First-principles data

Compound & Symmetry & Case & Method & Energy relative to the unstrained cell [meV/atom] & Mean in-plane stress, positive in tension [GPa] \\
\hline
Ba2Bi2O2S3 & C2/m, #12 & biaxially strained by -1.5% in the (100) plane & GGA-PBEsol & 2.636 & -1.200 \\